Simulation summary

[r²SCAN] Ti substituting for Rh at the Σ5 (310)[001] symmetric tilt grain boundary in RhAl with the CsCl structure, replacing the most tightly squeezed rhodium atom, one solute atom for every 0.84 nm² (remark: not checked against measurements): impurity segregation energy with respect to a substitutional lattice site in bulk RhAl (negative if bound) = -0.12 eV